| Compound | Symmetry | Case | Theory | Remark | Isotropic component of the aluminum-27 hyperfine interaction [MHz] | ²⁷Al dipolar hyperfine coupling b (A_∥ = a_iso + 2b) [MHz] |
|---|---|---|---|---|---|---|
| wurtzite AlN | P63mc | O on N's site next to O on N's site, charge +1, spin 1/2, about Cs symmetry, nucleus: Al with 4 N at 1.88 to 1.90 Å, 5.3 Å from the atom with the most spin | PBEsol on HSE06 geometries | this charge is never the stable one; the isotropic part lacks core polarization | 48.0 | 1.86 |
| α-Al2O3 | - | complex formed by a Hf dopant on an Al site and a Mg dopant on an Al site, charge +1, spin 1/2, about C1 symmetry, nucleus: Al with 6 O at 1.81 to 2.00 Å, 1.84 Å from the atom with the most spin | PBEsol on HSE06 geometries | the isotropic part lacks core polarization | -17.9 | 0.49 |